Relaxed structures from a DFT study of these cases:
- an O dangling bond (backed by one Si) with added H near the interface of SiO2 on 3C-SiC(001)
- an O dangling bond (backed by one Si) near the interface of SiO2 on 3C-SiC(001)

They can include metastable forms and reference structures, such as a clean host or a free molecule. Learned potentials proposed many of the starting structures, and made any amorphous part.

A periodic cell (C78H5O73Si115, charge -1), relaxed in r2SCAN:
271
Lattice="11.1075 0 0 0 11.1075 0 -0.1106 0.0159 25.7535" pbc="T T T"
O 3.449 0.264 0.003
O 9.484 7.987 0.023
O 4.96 9.188 0.023
O 0.65 10.037 0.004
Si 0.583 4.362 0.499
Si 3.506 5.701 0.49
Si 7.906 4.885 0.553
Si 5.777 7.908 0.6
Si 8.607 9.228 0.611
Si 6.681 1.002 0.75
Si 2.726 1.56 0.67
Si 10.998 0.091 0.817
Si 9.396 2.43 0.821
Si 5.167 3.356 0.837
Si 10.246 6.842 0.837
Si 1.502 8.852 0.765
Si 4.204 10.284 0.897
C 2.079 5.05 1.571
C 4.609 6.831 1.617
C 6.485 4.292 1.741
C 7.205 8.543 1.681
C 1.276 0.93 1.765
C 3.835 2.517 1.833
C 10.653 3.417 1.774
C 8.934 5.926 1.771
C 0.414 7.748 1.819
C 9.715 10.25 1.784
C 5.519 0.036 1.875
C 8.055 1.675 1.855
C 2.884 9.442 1.873
Si 2.929 3.829 2.802
Si 5.538 5.578 2.767
Si 1.28 6.391 2.782
Si 8.042 7.236 2.804
Si 3.764 8.087 2.818
Si 8.889 0.397 2.902
Si 0.424 2.181 2.864
Si 7.262 3.008 2.9
Si 9.797 4.682 2.877
Si 10.609 8.989 2.893
Si 6.388 9.822 2.857
Si 2.079 10.736 2.922
Si 4.67 1.288 2.953
C 10.221 1.288 3.938
C 4.235 4.713 3.876
C -0.013 5.557 3.917
C 6.775 6.419 3.918
C 2.526 7.229 3.922
C 9.325 8.099 3.93
C 5.076 8.95 3.913
C 3.371 0.444 4.007
C 5.958 2.164 3.987
C 1.681 3.016 3.962
C 8.528 3.85 3.984
C 0.787 9.856 3.969
C 7.636 10.655 3.99
Si 9.374 2.563 5.047
Si 5.081 3.446 5.024
Si 0.823 4.287 5.035
Si 7.646 5.142 5.026
Si 3.386 5.973 5.008
Si 10.214 6.832 5.009
Si 5.93 7.688 5.019
Si 1.662 8.538 5.011
Si 8.494 9.378 5.048
Si 4.229 10.238 5.035
Si 11.056 0.02 5.051
Si 6.796 0.854 5.055
Si 2.522 1.734 5.062
C 1.235 0.872 6.138
C 8.087 1.706 6.125
C 3.808 2.586 6.131
C 10.651 3.428 6.133
C 6.363 4.293 6.112
C 2.104 5.136 6.118
C 8.934 5.989 6.117
C 4.651 6.837 6.11
C 0.382 7.691 6.101
C 7.211 8.532 6.131
C 2.94 9.393 6.114
C 9.781 10.249 6.121
C 5.508 11.101 6.13
Si 8.935 0.421 7.208
Si 4.657 1.288 7.212
Si 0.387 2.146 7.23
Si 7.223 2.999 7.193
Si 2.949 3.859 7.216
Si 9.786 4.708 7.215
Si 5.506 5.565 7.201
Si 1.24 6.418 7.198
Si 8.08 7.264 7.218
Si 3.792 8.117 7.204
Si 10.644 8.973 7.201
Si 6.368 9.821 7.218
Si 2.086 10.685 7.212
C 3.364 0.437 8.305
C 10.208 1.271 8.299
C 5.952 2.143 8.28
C 1.67 3.01 8.314
C 8.5 3.841 8.291
C 4.226 4.717 8.29
C -0.035 5.571 8.3
C 6.785 6.404 8.292
C 2.502 7.28 8.291
C 9.377 8.125 8.299
C 5.072 8.972 8.298
C 0.803 9.83 8.299
C 7.667 10.674 8.294
Si 6.821 0.859 9.363
Si 2.516 1.728 9.404
Si 9.353 2.548 9.38
Si 5.093 3.43 9.362
Si 0.811 4.293 9.4
Si 7.637 5.119 9.376
Si 3.352 5.999 9.37
Si 10.231 6.854 9.403
Si 5.932 7.686 9.376
Si 1.646 8.556 9.4
Si 8.536 9.405 9.397
Si 4.216 10.257 9.387
Si 11.052 11.1 9.405
C 5.535 0.015 10.414
C 8.931 5.975 10.427
C 4.62 6.84 10.449
C 7.251 8.527 10.43
C 1.206 0.865 10.476
C 8.097 1.683 10.484
C 3.827 2.607 10.459
C 10.627 3.405 10.453
C 6.359 4.252 10.473
C 2.082 5.183 10.485
C 0.391 7.729 10.536
C 2.91 9.406 10.489
C 9.8 10.251 10.545
Si 4.702 1.301 11.5
Si 2.959 3.914 11.543
Si 9.753 4.682 11.502
Si 5.478 5.562 11.522
Si 8.099 7.238 11.525
Si 6.395 9.823 11.461
Si 0.364 2.148 11.576
Si 7.238 2.947 11.563
Si 1.224 6.447 11.64
Si 3.767 8.109 11.56
Si 2.06 10.717 11.571
Si 8.947 0.428 11.652
Si 10.651 8.986 11.696
C 3.405 0.48 12.521
C 6.775 6.407 12.536
C 5.105 8.994 12.492
C 1.704 3.014 12.556
C 8.476 3.843 12.613
C 11 5.527 12.578
C 7.635 10.608 12.626
C 5.987 2.087 12.684
C 4.21 4.761 12.69
C 9.36 8.033 12.73
C 10.189 1.341 12.805
C 2.499 7.287 12.828
C 0.807 9.923 12.814
Si 5.988 7.749 13.539
Si 4.248 10.279 13.507
Si 2.675 1.814 13.598
Si 0.788 4.253 13.588
Si 7.499 5.074 13.618
Si 6.64 0.615 13.732
Si 5.092 3.427 13.663
Si 9.427 2.792 13.841
Si 9.978 6.548 13.77
Si 8.374 9.265 13.758
Si 0.192 0.285 13.944
Si 3.607 6.136 13.911
Si 1.851 8.77 13.875
O 3.864 2.617 14.428
O 10.751 3.507 14.442
O 6.286 4.281 14.429
O 4.878 7.027 14.423
O 3.179 9.533 14.425
O 5.33 11.03 14.412
O 1.558 1.05 14.468
H 1.729 4.874 14.475
O 8.649 5.847 14.454
O 7.097 8.493 14.457
H 9.224 9.748 14.829
O 7.53 0.606 15.07
O 10.923 6.565 15.064
O 8.541 2.793 15.217
O 1.144 8.614 15.31
O 10.592 0.128 15.388
O 3.204 5.724 15.427
Si 7.893 1.675 16.215
Si 0.422 7.508 16.223
Si 10.564 0.744 16.916
O 0.198 2.187 16.924
O 2.04 4.079 16.945
Si 2.626 5.576 16.931
O 6.549 2.067 17.012
H 5.91 9.663 17.027
O 1.45 6.669 17.133
O 10.374 8.141 17.08
O 8.986 1.062 17.196
Si 1.109 3.119 17.862
O -0.005 10.742 17.927
O 5.707 4.283 17.956
O 5.888 9.59 17.984
O 3.686 5.853 18.118
O 6.064 6.94 18.22
Si 6.055 2.766 18.397
O 8.226 8.365 18.355
O 2.119 2.094 18.601
Si 5.208 5.656 18.649
Si 9.78 8.016 18.593
Si 6.675 8.37 18.704
O 0.271 4.148 18.796
O 9.823 6.398 18.929
O 4.755 2.049 19.095
H 10.569 1.249 19.432
O 7.349 2.791 19.36
Si 10.584 10.801 19.545
O 10.546 9.004 19.581
Si 3.249 2.182 19.739
Si 10.502 5.161 19.707
O 8.946 10.813 19.899
O 5.411 5.477 20.246
O 6.485 8.575 20.305
O 3.112 3.666 20.354
O 9.397 4.204 20.416
Si 8.167 3.189 20.701
O 0.349 5.918 20.783
O 2.826 1.175 20.936
O 2.012 8.247 20.931
O 0.494 10.929 20.868
O 6.59 0.05 20.969
O 4.296 9.686 21.098
Si 8.207 0.258 21.181
Si 5.891 9.721 21.283
O 8.565 1.821 21.466
O 2.852 5.918 21.485
Si 1.492 6.797 21.469
O 7.147 3.977 21.667
Si 5.9 4.974 21.701
Si 1.595 0.495 21.795
Si 3.168 4.38 21.79
Si 3.017 9.121 21.891
O 4.651 4.218 22.399
O 8.649 10.451 22.484
O 6.322 6.223 22.603
O 2.281 10.371 22.597
O 2.093 3.835 22.843
O 6.286 9.431 22.845
O 1.015 1.521 22.957
O 1.103 7.017 23.047
O 3.483 8.133 23.101
O 8.2 7.81 23.354
Si 7.827 9.397 23.381
Si 1.457 2.788 23.866
Si 7.115 6.726 23.888
Si 2.384 7.344 23.978
O 2.947 6.045 24.718
O 0.384 3.551 24.829
O 7.742 5.587 24.837
O 6.046 7.308 24.937
O 8.025 9.842 24.933
O 2.485 2.415 25.058
O 2.036 8.211 25.253
H 7.079 0.273 25.393
O 10.061 1.255 25.747
O 5.771 2.222 25.723
O 8.515 3.552 25.712
O 4.357 4.51 25.733
O 10.896 5.757 25.702

A periodic cell (C78H5O73Si115, charge -1), relaxed in r2SCAN:
271
Lattice="11.1075 0 0 0 11.1075 0 -0.1106 0.0159 25.7535" pbc="T T T"
O 3.443 0.256 0.005
O 9.485 7.988 0.023
O 4.946 9.18 0.02
O 0.651 10.043 0.008
Si 0.583 4.375 0.498
Si 3.519 5.709 0.477
Si 7.896 4.878 0.567
Si 5.778 7.898 0.575
Si 8.604 9.23 0.596
Si 2.718 1.554 0.667
Si 10.994 0.094 0.821
Si 6.68 0.991 0.758
Si 9.394 2.43 0.824
Si 5.163 3.344 0.837
Si 10.235 6.844 0.846
Si 1.479 8.845 0.776
Si 4.198 10.278 0.899
C 2.08 5.062 1.561
C 4.616 6.827 1.613
C 6.476 4.283 1.748
C 7.2 8.542 1.668
C 1.272 0.928 1.77
C 3.827 2.511 1.832
C 10.654 3.419 1.773
C 8.926 5.924 1.78
C 0.396 7.75 1.838
C 9.708 10.251 1.782
C 5.51 0.031 1.88
C 8.051 1.673 1.86
C 2.875 9.432 1.87
Si 2.925 3.832 2.796
Si 5.533 5.575 2.768
Si 1.274 6.394 2.785
Si 8.034 7.237 2.804
Si 3.763 8.081 2.815
Si 8.883 0.396 2.905
Si 0.42 2.182 2.866
Si 7.255 3.003 2.905
Si 9.793 4.681 2.88
Si 10.595 8.991 2.901
Si 6.382 9.816 2.855
Si 2.071 10.731 2.923
Si 4.661 1.284 2.955
C 10.216 1.288 3.942
C 4.229 4.712 3.879
C 11.089 5.556 3.922
C 6.769 6.419 3.921
C 2.522 7.228 3.925
C 9.314 8.1 3.937
C 5.07 8.947 3.915
C 3.363 0.44 4.011
C 5.95 2.16 3.991
C 1.677 3.019 3.963
C 8.523 3.849 3.988
C 0.779 9.856 3.974
C 7.629 10.652 3.993
Si 5.073 3.445 5.026
Si 0.817 4.287 5.039
Si 7.64 5.142 5.028
Si 3.379 5.971 5.011
Si 10.206 6.832 5.013
Si 5.922 7.686 5.023
Si 1.656 8.537 5.014
Si 4.223 10.236 5.038
Si 11.05 0.021 5.056
Si 6.788 0.851 5.059
Si 2.515 1.734 5.064
Si 9.367 2.562 5.051
Si 8.484 9.378 5.054
C 1.228 0.873 6.144
C 8.079 1.705 6.131
C 3.8 2.585 6.137
C 10.644 3.427 6.14
C 6.356 4.292 6.117
C 2.097 5.135 6.124
C 8.926 5.988 6.123
C 4.643 6.836 6.116
C 0.375 7.691 6.107
C 7.202 8.532 6.138
C 2.933 9.392 6.12
C 9.773 10.249 6.128
C 5.5 11.1 6.137
Si 8.927 0.422 7.215
Si 4.649 1.287 7.218
Si 0.379 2.147 7.237
Si 7.216 2.998 7.199
Si 2.94 3.858 7.222
Si 9.778 4.708 7.221
Si 5.498 5.564 7.206
Si 1.232 6.417 7.205
Si 8.072 7.263 7.224
Si 3.783 8.116 7.209
Si 10.637 8.974 7.207
Si 6.359 9.821 7.225
Si 2.078 10.685 7.218
C 3.354 0.438 8.313
C 10.2 1.272 8.309
C 5.944 2.144 8.289
C 1.66 3.01 8.323
C 8.492 3.84 8.3
C 4.217 4.717 8.298
C 11.064 5.57 8.31
C 6.777 6.403 8.299
C 2.493 7.281 8.3
C 9.37 8.125 8.307
C 5.063 8.972 8.306
C 0.795 9.831 8.308
C 7.659 10.674 8.303
Si 6.813 0.859 9.371
Si 2.506 1.729 9.414
Si 9.346 2.549 9.391
Si 5.084 3.431 9.37
Si 0.802 4.292 9.412
Si 7.629 5.119 9.383
Si 3.342 5.999 9.377
Si 10.223 6.855 9.411
Si 5.923 7.685 9.382
Si 1.638 8.557 9.408
Si 8.528 9.405 9.404
Si 4.206 10.258 9.394
Si 11.044 11.101 9.414
C 5.524 0.017 10.422
C 8.923 5.975 10.438
C 7.242 8.526 10.436
C 1.195 0.866 10.491
C 8.09 1.683 10.496
C 3.816 2.609 10.469
C 10.618 3.404 10.472
C 6.349 4.253 10.482
C 2.072 5.184 10.497
C 4.611 6.84 10.457
C 0.383 7.731 10.547
C 2.9 9.409 10.5
C 9.793 10.252 10.556
Si 4.69 1.303 11.507
Si 9.745 4.685 11.518
Si 5.467 5.563 11.531
Si 8.089 7.239 11.531
Si 6.383 9.822 11.463
Si 0.353 2.145 11.598
Si 7.228 2.949 11.571
Si 2.949 3.916 11.555
Si 3.76 8.11 11.567
Si 2.049 10.72 11.584
Si 8.938 0.428 11.665
Si 1.215 6.449 11.652
Si 10.642 8.988 11.707
C 3.396 0.483 12.535
C 6.765 6.409 12.544
C 5.097 8.995 12.501
C 1.694 3.017 12.572
C 8.465 3.844 12.624
C 10.992 5.535 12.601
C 7.621 10.607 12.626
C 5.974 2.09 12.69
C 4.199 4.763 12.703
C 9.348 8.037 12.739
C 10.174 1.332 12.843
C 2.494 7.289 12.836
C 0.797 9.925 12.834
Si 5.982 7.752 13.549
Si 4.244 10.282 13.516
Si 2.665 1.816 13.613
Si 0.777 4.255 13.606
Si 7.485 5.074 13.626
Si 6.631 0.619 13.729
Si 5.08 3.428 13.675
Si 9.959 6.556 13.786
Si 8.362 9.274 13.756
Si 9.409 2.798 13.86
Si 3.6 6.143 13.924
Si 1.853 8.771 13.878
Si 0.184 0.278 13.99
O 3.854 2.619 14.44
O 6.275 4.282 14.437
O 4.875 7.028 14.436
O 3.177 9.535 14.435
O 5.328 11.031 14.421
O 1.549 1.057 14.491
O 10.736 3.511 14.453
H 1.708 4.871 14.508
O 8.631 5.85 14.463
O 7.093 8.499 14.467
H 9.219 9.774 14.816
O 7.543 0.622 15.05
O 10.867 6.592 15.109
O 8.529 2.811 15.24
O 1.151 8.613 15.316
O 3.174 5.752 15.439
O 10.639 0.094 15.475
Si 7.846 1.692 16.216
Si 0.418 7.529 16.237
Si 10.512 0.809 16.95
O 0.14 2.244 16.932
O 6.487 2.057 16.98
O 2.043 4.108 16.984
Si 2.628 5.609 16.957
H 5.915 9.623 16.977
O 10.413 8.249 17.11
O 8.933 1.058 17.198
O 1.43 6.688 17.156
Si 1.068 3.168 17.874
O 5.63 4.274 17.86
O 5.878 9.556 17.934
O 3.695 5.921 18.125
O -0.061 10.981 18.142
O 6.119 6.906 18.164
Si 6.006 2.777 18.377
O 8.229 8.418 18.411
O 2.014 2.1 18.633
Si 5.229 5.639 18.619
Si 9.751 7.954 18.562
Si 6.648 8.346 18.684
O 0.217 4.16 18.805
O 9.832 6.376 18.849
O 4.664 2.057 19.009
O 7.219 2.814 19.381
H 9.46 2.467 19.643
O 10.555 8.885 19.633
Si 10.578 10.521 19.63
Si 3.208 2.233 19.706
Si 10.53 5.212 19.75
O 9.068 10.977 19.914
O 5.473 5.442 20.198
O 3.061 3.72 20.315
O 6.391 8.535 20.274
Si 8.429 3.101 20.548
O 0.518 6.042 20.614
O 0.432 0.091 20.736
O 9.447 4.49 20.657
O 2.83 1.23 20.928
O 2.112 8.287 20.896
O 6.664 11.1 20.905
Si 8.242 0.289 21.237
O 4.308 9.81 21.157
Si 5.908 9.72 21.271
Si 1.629 6.82 21.425
O 7.303 3.932 21.547
O 2.992 5.953 21.522
Si 6.044 4.856 21.617
O 8.492 1.802 21.652
Si 1.572 0.604 21.754
Si 3.266 4.389 21.768
Si 3.026 9.202 21.901
O 4.756 4.098 22.285
O 8.708 10.332 22.418
O 2.145 10.409 22.513
O 6.329 6.123 22.586
O 6.313 9.417 22.825
O 0.995 1.611 22.911
O 2.197 3.872 22.857
O 1.167 7.017 22.987
O 3.465 8.266 23.154
O 8.193 7.754 23.346
Si 7.851 9.343 23.36
Si 1.488 2.845 23.849
Si 7.09 6.673 23.86
Si 2.402 7.367 23.97
O 3.044 6.093 24.691
O 0.413 3.599 24.811
O 7.715 5.584 24.866
O 6.029 7.312 24.899
O 8.045 9.833 24.902
O 2.474 2.393 25.048
O 1.929 8.135 25.266
H 7.081 0.237 25.417
O 10.064 1.26 25.748
O 5.771 2.208 25.729
O 8.512 3.552 25.723
O 4.343 4.491 25.733
O 10.888 5.767 25.711

A periodic cell (C78H5O73Si115, charge -1), relaxed in r2SCAN:
271
Lattice="11.1075 0 0 0 11.1075 0 -0.1106 0.0159 25.7535" pbc="T T T"
O 9.494 7.975 0.019
O 4.951 9.191 0.016
O 0.656 10.037 -0.002
Si 0.585 4.359 0.496
Si 3.514 5.699 0.471
Si 7.891 4.865 0.557
Si 5.777 7.911 0.58
Si 8.616 9.237 0.556
Si 6.689 0.977 0.743
Si 2.726 1.561 0.661
Si 11.002 0.089 0.81
Si 9.401 2.423 0.817
Si 5.173 3.341 0.823
Si 10.247 6.833 0.834
Si 1.501 8.846 0.757
Si 4.201 10.285 0.893
C 2.085 5.049 1.56
C 4.614 6.828 1.605
C 6.481 4.277 1.743
C 7.21 8.55 1.652
C 1.279 0.928 1.76
C 8.057 1.668 1.85
C 3.838 2.513 1.825
C 10.657 3.413 1.773
C 8.93 5.918 1.763
C 0.415 7.742 1.815
C 9.716 10.247 1.768
C 5.514 0.034 1.876
C 2.883 9.437 1.868
Si 2.933 3.828 2.793
Si 5.538 5.573 2.759
Si 1.283 6.388 2.775
Si 8.042 7.239 2.785
Si 3.767 8.082 2.809
Si 6.39 9.818 2.844
Si 8.892 0.391 2.893
Si 4.67 1.285 2.949
Si 0.427 2.178 2.86
Si 7.262 2.997 2.896
Si 9.796 4.678 2.87
Si 10.607 8.987 2.881
Si 2.079 10.733 2.916
C 10.223 1.284 3.935
C 4.237 4.71 3.873
C -0.012 5.554 3.912
C 6.777 6.42 3.908
C 2.528 7.226 3.918
C 9.325 8.098 3.922
C 5.079 8.946 3.906
C 3.37 0.441 4.005
C 5.958 2.158 3.987
C 1.685 3.015 3.958
C 8.529 3.846 3.98
C 0.786 9.853 3.964
C 7.638 10.65 3.984
Si 11.057 0.017 5.046
Si 9.375 2.559 5.042
Si 5.082 3.444 5.02
Si 0.825 4.285 5.03
Si 7.648 5.141 5.018
Si 3.388 5.97 5.004
Si 10.214 6.831 5.002
Si 5.931 7.686 5.013
Si 1.663 8.535 5.005
Si 8.495 9.375 5.041
Si 4.231 10.235 5.029
Si 6.798 0.849 5.051
Si 2.523 1.732 5.059
C 1.236 0.87 6.137
C 8.088 1.703 6.124
C 3.809 2.584 6.131
C 10.652 3.426 6.132
C 6.365 4.292 6.11
C 2.105 5.134 6.117
C 8.935 5.987 6.113
C 4.652 6.835 6.108
C 0.383 7.689 6.099
C 7.212 8.53 6.128
C 2.941 9.391 6.112
C 9.782 10.247 6.12
C 5.509 11.098 6.13
Si 8.937 0.42 7.206
Si 4.658 1.286 7.21
Si 0.388 2.144 7.229
Si 7.226 2.998 7.19
Si 2.949 3.857 7.214
Si 9.787 4.707 7.212
Si 5.507 5.563 7.198
Si 1.24 6.416 7.197
Si 8.082 7.262 7.215
Si 3.792 8.115 7.2
Si 10.646 8.972 7.199
Si 6.369 9.819 7.216
Si 2.087 10.684 7.21
C 3.363 0.437 8.307
C 10.21 1.271 8.302
C 5.954 2.143 8.282
C 1.669 3.008 8.317
C 8.502 3.839 8.293
C 4.226 4.716 8.291
C -0.034 5.569 8.303
C 6.788 6.402 8.291
C 2.502 7.28 8.292
C 9.38 8.124 8.3
C 5.072 8.971 8.298
C 0.804 9.829 8.301
C 7.669 10.673 8.296
Si 6.824 0.858 9.364
Si 2.515 1.728 9.407
Si 9.356 2.548 9.384
Si 5.094 3.43 9.362
Si 0.811 4.29 9.405
Si 7.639 5.118 9.375
Si 3.352 5.998 9.369
Si 10.232 6.854 9.403
Si 5.934 7.684 9.373
Si 1.647 8.556 9.401
Si 8.538 9.405 9.397
Si 4.216 10.257 9.386
Si 11.054 11.101 9.407
C 5.534 0.017 10.415
C 8.934 5.974 10.431
C 4.622 6.839 10.448
C 7.253 8.526 10.429
C 1.205 0.865 10.486
C 8.101 1.682 10.49
C 3.826 2.608 10.463
C 10.628 3.402 10.468
C 6.36 4.252 10.475
C 2.081 5.182 10.49
C 0.393 7.73 10.541
C 2.91 9.409 10.494
C 9.803 10.252 10.551
Si 4.701 1.303 11.5
Si 2.958 3.914 11.548
Si 9.755 4.685 11.511
Si 5.478 5.562 11.522
Si 8.099 7.238 11.523
Si 6.395 9.823 11.456
Si 0.364 2.143 11.595
Si 7.239 2.948 11.563
Si 1.226 6.448 11.644
Si 3.773 8.11 11.556
Si 2.06 10.72 11.579
Si 8.95 0.427 11.66
Si 10.653 8.987 11.702
C 3.407 0.484 12.528
C 6.775 6.408 12.536
C 5.11 8.994 12.492
C 1.704 3.017 12.569
C 8.476 3.843 12.618
C 11.001 5.536 12.598
C 7.632 10.608 12.622
C 5.987 2.09 12.685
C 4.21 4.762 12.695
C 9.357 8.036 12.731
C 10.185 1.328 12.847
C 2.51 7.287 12.823
C 0.808 9.924 12.833
Si 5.994 7.752 13.541
Si 4.26 10.284 13.505
Si 2.676 1.816 13.609
Si 0.786 4.255 13.602
Si 7.494 5.073 13.618
Si 6.645 0.62 13.727
Si 5.091 3.427 13.666
Si 8.374 9.273 13.749
Si 9.965 6.558 13.779
Si 9.421 2.798 13.853
Si 3.613 6.144 13.911
Si 1.874 8.767 13.864
Si 0.196 0.273 14.001
O 3.866 2.619 14.435
O 6.284 4.282 14.431
O 4.887 7.027 14.428
O 3.195 9.536 14.422
O 5.342 11.031 14.415
O 1.562 1.058 14.491
O 10.748 3.508 14.455
H 1.714 4.875 14.503
O 8.639 5.848 14.456
O 7.104 8.499 14.461
H 9.233 9.776 14.807
O 7.55 0.62 15.056
O 10.862 6.604 15.108
O 8.537 2.815 15.232
O 1.194 8.595 15.306
O 3.183 5.757 15.428
O 10.664 0.083 15.495
Si 7.872 1.693 16.212
Si 0.434 7.535 16.226
Si 2.63 5.605 16.939
H 5.961 9.574 16.884
Si 10.534 0.778 16.983
O 6.524 2.063 17
O 0.185 2.209 16.973
O 2.066 4.096 16.964
O 1.422 6.665 17.148
O 10.462 8.303 17.094
O 8.959 1.088 17.207
O 5.891 9.526 17.839
Si 1.15 3.126 17.876
O 5.619 4.269 17.883
O 3.684 5.92 18.117
O 6.122 6.886 18.149
O 11.012 10.966 18.199
O 8.238 8.376 18.315
Si 6.054 2.791 18.382
Si 9.767 7.971 18.522
O 2.14 2.068 18.593
Si 5.212 5.65 18.615
Si 6.663 8.344 18.631
O 9.895 6.367 18.73
O 0.305 4.104 18.853
O 4.778 2.06 19.11
O 7.363 2.923 19.301
O 10.51 8.867 19.647
Si 3.274 2.194 19.733
Si 10.538 5.207 19.655
Si 10.515 10.518 19.707
O 9.064 11.039 20.031
O 5.434 5.452 20.204
O 6.426 8.534 20.211
O 3.078 3.685 20.315
O 9.348 4.407 20.37
Si 8.215 3.274 20.648
O 0.491 0.034 20.747
O 0.374 6.035 20.682
O 6.71 11.115 20.818
O 2.863 1.204 20.947
O 2.088 8.277 20.881
O 4.367 9.749 21.135
Si 5.99 9.742 21.219
O 8.857 1.971 21.266
Si 1.538 6.839 21.424
Si 8.241 0.39 21.48
O 2.871 5.926 21.457
O 7.154 3.96 21.657
Si 5.905 4.949 21.673
Si 1.612 0.541 21.773
Si 3.164 4.383 21.762
Si 3.08 9.15 21.868
O 4.647 4.182 22.348
O 8.925 10.093 22.283
O 2.226 10.36 22.521
O 6.275 6.204 22.589
H 7.662 0.835 22.814
O 2.088 3.852 22.824
O 6.428 9.39 22.755
O 1.028 1.534 22.946
O 1.134 7.046 22.998
O 3.5 8.168 23.097
Si 7.972 9.304 23.293
O 8.236 7.69 23.38
Si 1.466 2.804 23.858
Si 7.078 6.688 23.878
Si 2.401 7.359 23.957
O 2.968 6.056 24.695
O 0.392 3.554 24.824
O 7.644 5.532 24.843
O 8.104 9.83 24.849
O 6.021 7.322 24.909
O 2.494 2.417 25.046
O 2.021 8.199 25.241
H 7.087 0.19 25.421
O 10.072 1.256 25.74
O 5.783 2.202 25.718
O 8.528 3.55 25.716
O 4.36 4.499 25.722
O 10.898 5.752 25.698
O 3.335 0.278 25.75
